Computed values

bare amorphous HfO2, surface Hf atom (bonded to 5 O, and to S of the adsorbate; 1.7 Å below the adsorbate-free surface's top heavy atom) beside reacted H2S (split into SH (on Hf) and H (on O)), coverage 0.84 per nm² by r2SCAN ΔSCF on r2SCAN+rVV10 geometries (remark: its lab check passed, but had no case like this; one small patch, and a learned potential made the glass; its calibration, in a metal, may not carry over; other products may be lower; less sure for a transition metal in a compound) => E_B(Hf 4f7/2) (adsorbate-free surface E_vac = 0, calibrated to one experimental line) 21.78 eV